Simulation summary

r2SCAN meta-GGA gives the (110) face of Mg₃PdPt (Cmcm, #63) (8.8 Å slab) an electron work function of 3.70 eV. HSE06 hybrid DFT predicts that the (11-20) surface of RhCoPt2 (R-3m) (8.1 Å film) (remark: doubtful) has an electron work function of 4.66 eV. r2SCAN meta-GGA gives the (110) face of Al₃Co₂Zn (P4/mmm, #123) (6.1 Å slab) an electron work function of 4.63 eV. HSE06 hybrid DFT predicts that the (010) face of SiZnZr₂ (Amm2, #38) (3.8 Å slab) has an electron work function of 3.69 eV. WC gives the (110) surface of Au2AgZn (P4/mmm) (4.2 Å film) (remark: doubtful) an electron work function of 4.59 eV. HSE06 hybrid DFT gives the (110) face of CuGa₅Ti₄ (P4/m, #83) (13.1 Å slab) an electron work function of 3.52 eV. r²SCAN+SOC predicts that the (11-20) surface of CaAu2AgAl2 (P-3m1) (6.6 Å film) has an electron work function of 4.22 eV. MVS gives the (010) face of CSi₈Sn (Cm, #8) (7.4 Å slab) an electron work function of 5.11 eV. DFT (PBEsol) predicts that the (11-20) surface of CuCrS2 (R3m) (6.9 Å film) has an electron work function of 4.86 eV. MS1 predicts that the (10-10) surface of Ba6NiAu (P-31c) (13.3 Å film) has an electron work function of 2.29 eV. mBEEF predicts that the (010) face of AlTi (Pmma, #51) (17.4 Å slab) has an electron work function of 4.13 eV. DFT (PBEsol) predicts that the (001) face of MoNb₂W₈ (C2/m, #12) (13.7 Å slab) has an electron work function of 4.02 eV. DFT (PBEsol) predicts that the (100) surface of CoAl3 (P42/mnm) (15.5 Å film) has an electron work function of 4.27 eV. r2SCAN meta-GGA gives the (100) face of MoNb₅Ti₂ (I4/mmm, #139) (4.6 Å slab) an electron work function of 4.36 eV. DFT (PBEsol) predicts that the (001) face of Ge₂NiY (Cmcm, #63) (6.2 Å slab) has an electron work function of 4.25 eV. DFT-LDA predicts that the (110) face of Ag₄Al₃Cu (P2/m, #10) (9.8 Å slab) has an electron work function of 4.65 eV.